DFT results

## clean Mo(110), surface Mo atom (bonded to 10 Mo, and to 2 C of the adsorbate; level with the adsorbate-free surface's top heavy atom) beside intact adsorbed hexafluorobutadiene, coverage 0.89 per nm²
r2SCAN+rVV10 results
remark: at best metastable, as a reacted form is lower
smallest bond length d(Mo–Mo): 2.66 Å
upper end of the Mo–Mo bond-length range: 3.18 Å
shortest Mo–C_ads bond distance: 2.13 Å
longest surface–adsorbate Mo–C bond: 2.31 Å